Calculated properties

| Compound | Symmetry | System | measured | Method | Remark | Result |
|---|---|---|---|---|---|---|
| hexagonal TiNiCuAl | P6̄m2 | using the ZrNiCuAl cell parameters | - | DFT (PBEsol) | - | ab-plane electron-phonon resistivity at room temperature 57.66 μΩ-cm; c-axis resistivity due to electron-phonon scattering at room temperature 213.2 μΩ-cm; electron-phonon coupling constant λ 0.584; electronic mean free path at room temperature 2.975 nm |
| Cu2GaAlSe4 | I-4 | +3.6% shear strain between [110] and [001] | - | HSE06 hybrid DFT | without LO-TO splitting | maximum zone-center phonon frequency (no LO-TO splitting) 358 1/cm |
| InGa4Al3N8 | R3m | - | - | DFT (PBEsol) | doubtful | direction-averaged optical dielectric constant 5.829; lattice thermal conductivity (κxx + κyy + κzz)/3 at room temperature 72.50 W/(m K); in-plane (⊥ c) lattice thermal conductivity at room temperature 94.84 W/(m K); c-axis lattice thermal conductivity at room temperature 27.82 W/(m K); average lattice thermal conductivity of the isotopically pure crystal at room temperature 78.60 W/(m K); mean long-wavelength refractive index 2.414 |
| SnSTe | I212121 | -2% uniaxial strain along [100] | - | HSE06 hybrid DFT | - | lowest optical-branch frequency at the BZ center (negative for an imaginary mode) 13.86 1/cm |
| tetragonal Cs₂SrMnI₄Br₂ | I4/mmm | - | - | MACE-MPA-0 (machine-learned potential) | - | E_f -1.6 eV/atom |
| tetragonal MoSn₂ | I4/mcm | - | - | mBEEF | - | volume 20 Å^3/atom |
| CN | Pnnm | -4.5% biaxial strain in the (010) plane | - | HISS | - | volume 6 Å^3/atom |
| hexagonal RbScO₂ | P6₃/mmc | at 1.5 GPa | - | r2SCAN meta-GGA | - | lowest optical-branch frequency at the BZ center (negative for an imaginary mode) 72.16 1/cm |
| orthorhombic BaInAl₃ | F222 | - | - | HSE06 hybrid DFT | - | volume 25 Å^3/atom |
| tetragonal BaAgO₂ | P4/mmm | - | - | r2SCAN meta-GGA | - | E_f -1.6 eV/atom |
| Nb2RhNiCu2Al2 | P-4m2 | - | - | DFT (PBEsol) | - | E_f -0.4 eV/atom |
| MgCdSeTe | R3m | at 4 GPa | - | WC | - | volume 28 Å^3/atom |
| monoclinic ScSbO₄ | P2/c | - | - | DFT (PBEsol) | doubtful: two programs disagree under PBEsol | hole effective mass (harmonic mean over directions) 1.933 m_e |
| YNi2Zn4 | I4/mmm | - | - | WC | - | average DOS within approximately ±0.2 eV of the Fermi level 0.489 states/eV per atom |
| orthorhombic BiNbO₄ | Cmc2₁ | +0.75% [010] uniaxial strain | - | DFT (PBEsol) | - | lowest optical-branch frequency at the BZ center (negative for an imaginary mode) -82.00 1/cm; direction-averaged optical dielectric constant 6.576; mean long-wavelength refractive index 2.564 |
| tetragonal CsCoO₂ | P4/nmm | - | - | r2SCAN+SOC | not the ground state | net magnetic moment μ 1.0 Bohr magnetons per atom |
| monoclinic Na₂AcLuTe₄ | P2/m | - | - | DFT (PBEsol) | - | volume 33 Å^3/atom |
| KLaPbF6 | P3 | - | - | DFT (PBEsol) | - | calculated Eg (direct) 5.072 eV |
| orthorhombic ordered Hf₀.₅Ti₀.₅PdW | Imm2 | [010] axis strained by +2.25%, remaining dimensions unchanged | - | rev-vdW-DF2 | - | average DOS within approximately ±0.2 eV of the Fermi level 1.144 states/eV per atom; strain energy per atom 8.497 meV atom⁻¹; uniaxial stress σ (positive in tension) 6.717 GPa |
| SrMoO4 | P21/m | - | - | DFT-LDA | - | calculated VBM–CBM gap 3.9 eV |
| hexagonal CaCdNH | P6₃mc | - | - | PBEsol+D3(BJ)-ATM | - | CBM effective mass 0.23 m_e |
| La2NiGa | R3m | - | - | r2SCAN meta-GGA | - | average DOS within approximately ±0.2 eV of the Fermi level 0.984 states/eV per atom; average vF 2.457 10⁵ m/s; free-carrier plasma energy averaged over all directions 2.815 eV; ωp (basal plane) 2.864 eV; c-axis unscreened plasma energy 2.714 eV; directionally averaged resistivity–mean free path product 16.02 10⁻¹⁶ Ω m² |
| rhombohedral Na₂SnTeO₆ | R3 | -2% [0001] uniaxial strain | - | DD-RSH-CAM | - | calculated Eg (direct) 6.609 eV |
| orthorhombic Al₂S₃ | Imm2 | - | Al2S3 (α, P61): band gap = 4.1 eV (300 K) | HSE06 hybrid DFT | - | calculated Eg (direct) 3.055 eV |